Calculated properties

HfO2 in Pca2_1, #29, Sr–vacancy complex (SrHf–VO), charge +1, spin 1/2, on the O site with 3 Hf at a mean 2.10 Å, about C1 symmetry, nucleus: O with 3 Hf at 2.07 to 2.81 Å, 1 O at 2.19 Å and 1 Sr at 2.67 Å, with the most spin by r2SCAN on HSE06 geometries (remark: this charge is never the stable one; the electron may be partly the host's own) => ¹⁷O quadrupolar coupling constant CQ -8.07 MHz, atomic spin population (Voronoi partitioning) 0.485 electrons